Computed values

| Compound | Case | Functional | Remark | Result |
|---|---|---|---|---|
| gaseous SnH3Ph⁻ | doublet, anion of: trihydrido(phenyl)tin | ωB97X-D3(BJ) | the ion is at best metastable | zero-point energy 2.899 eV |
| gaseous IrS2⁺ | singlet, rearranged, cation of: iridium disulfide | ωB97X-D3(BJ) | a ground state's spin is unsure | zero-point energy 0.077 eV |
| gaseous MoCl(CO)3 | name: tricarbonylchloromolybdenum | ωB97X-D3(BJ) | - | zero-point energy 0.704 eV; lowest harmonic wavenumber 29 cm-1; highest harmonic wavenumber 2153 cm-1 |
| gaseous Zn(SiH3)2⁻ | doublet, anion of: bis(silyl)zinc | ωB97X-D3(BJ) | - | zero-point energy 1.272 eV |